DFT results

Task: estimate the r2SCAN with HSE06 band edges result for Pd on Sn's site in rutile SnO2 (P42/mnm) (remark: further charges may be stable).
Answer: unpaired electrons (charge +1) 1 and unpaired electrons (charge 0) 0.00

Q: What does r2SCAN+U give for the (10$\bar{1}$0) FeAl$_{2}$F$_{9}$ surface (P$\bar{3}$m1) (terminated by a half-occupied layer of F, with AlF, 2 F and FeF beneath)?
A: The mean surface energy is 0.83 J/m², the filled surface states above valence top is 1.08 eV and the mean tensile surface stress averaged over directions is 0.2 N/m.

Q: What does r²SCAN give for the (01$\bar{1}$1) La$_{6}$Ti$_{3}$S$_{14}$ surface (P3) (terminated by a half-occupied layer of LaS, with La beneath, from the bulk band edges)?
A: The electron affinity is 3.30 eV.

Q: What does r2SCAN with HSE06 band edges give for lithium at an interstitial site in TiO$_{2}$-II (at the defect's most favorable μ limit) (remark: further charges may be stable)?
A: The formation energy with Fermi level in mid gap is -0.78 eV.

Q: What does r2SCAN with HSE06 band edges give for silicon on the boron site in Sr$_{3}$B$_{6}$O$_{11}$F$_{2}$ (P2$_{1}$) (under growth conditions most conducive to the defect, on the 2a site at (0.1, 0.86, 0.94))?
A: The formation energy with Fermi level in mid gap is 0.39 eV.

Q: What does r²SCAN give for the (10$\bar{2}$) SrCa(O$_{2}$)$_{2}$ surface (C2) (O-terminated, with O and SrCa beneath, from the bulk band edges)?
A: The ionization potential is 5.18 eV.

Q: What does r2SCAN with HSE06 band edges give for In vacancy in CuInHfS4 (Imma) (remark: further charges may be stable)?
A: The transition level above valence band (+1/-1) is 0.51 eV, the transition level below conduction band (+1/-1) is 0.79 eV, the transition level above valence band (-1/-3) is 0.53 eV and the transition level below conduction band (-1/-3) is 0.77 eV.

Task: estimate the r2SCAN with HSE06 band edges result for phosphorus on the silicon site in Bi$_{2}$Si$_{2}$O$_{7}$ (C2/m) (remark: further charges may be stable).
Answer: emission width at 300 K (hole capture at charge 0) 0.77 eV

Task: estimate the r2SCAN with HSE06 band edges result for oxygen on the antimony site in half-Heusler ZrRhSb (remark: further charges may be stable).
Answer: transition level above valence band (0/-1) 0.72 eV, transition level below conduction band (0/-1) 0.82 eV, transition level above valence band (-1/-2) 0.94 eV, transition level below conduction band (-1/-2) 0.60 eV, transition level above valence band (-2/-3) 1.20 eV and transition level below conduction band (-2/-3) 0.34 eV

Task: estimate the r2SCAN+rVV10 result for the (0001) Hg$_{2}$SeS surface (P3m1) (Hg-terminated, with S beneath).
Answer: work function 3.45 eV

Q: What does HSE06 give for lithium on the holmium site in Li$_{6}$Ho(BO$_{3}$)$_{3}$ (P2$_{1}$/c) (remark: further charges may be stable; 4f levels left out)?
A: The transition level above valence band (-1/-2) is 1.52 eV and the transition level below conduction band (-1/-2) is 5.06 eV.

Q: What does HSE06 give for CrSnSe$_{3}$ (R$\bar{3}$)?
A: The theoretical layer band gap is 1.52 eV.

Q: What does r2SCAN with HSE06 band edges give for lithium on the strontium site in BaSrMgSi$_{2}$O$_{7}$ (P2$_{1}$) (remark: further charges may be stable)?
A: The emission width at 300 K (electron capture at charge 0) is 0.76 eV.

Task: estimate the r2SCAN+rVV10 result for the (001) surface of Cu2CdSnTe3Se (Cm) (ending in half a plane of Cu over TeSe and, on the other side, ending in half a plane of Cu over 2 Te).
Answer: mean surface energy 0.40 J/m² and mean tensile surface stress averaged over directions 0.1 N/m

Q: What does r2SCAN+rVV10 give for the (10-1) surface of Sc3Bi2Te (C2/m) (ending in Sc3Bi2Te over Sc3Bi2Te)?
A: The tensile surface stress averaged over directions is 1.5 N/m.

Q: What does r²SCAN give for a random solid solution of Ti$_{0.75}$Zr$_{0.25}$Si (Pnma)?
A: The mean nearest neighbour distances (Zr–Si) is 2.71 Å and the mean nearest neighbour distances (Ti–Si) is 2.65 Å.